Simulation summary

With GGA-PBEsol, we obtain for Hf3TiTa4Cr4 [P2/m] a formation energy of 0.2 eV per atom.